{"compound": "rhombohedral magnesium germanium nitride (MgGeN2)", "space_group": "R3m, rhombohedral", "system": "(11-20) face, t_film = 9.6 Å", "method": "DFT (PBEsol)", "average distance from each atom to its closest neighbor [Å]": 1.857, "vertical distance between the film's topmost and bottommost nuclei [Å]": 8.546, "shortest interatomic distance [Å]": 1.728}